Computed values

According to r2SCAN+rVV10, the reaction C2H5O* → C2H5* + O* at a full inhibitor layer of ethanol (bound by EtOH → C2H5O* + ½ H2; 6.7 per nm²) on bare tungsten(110) (1.48 nm² cell) has a Bader charge of the reacting W atom at the transition state of 0.29 e, a Bader charge of the reacting C atom at the transition state of 0.01 e and a Bader charge of the reacting O atom at the transition state of -1.10 e.